Simulation summary

DFT (PBEsol) run on Mg4Ga2O7 in No. 194 finished: density = 3.961 g/cm3, mean nearest-neighbour distance = 1.959 Å, cell length a = 3.231 Å, unit cell dimension c = 32.33 Å, Mg-site bond length averaged over the 4 nearest neighbours = 1.965 Å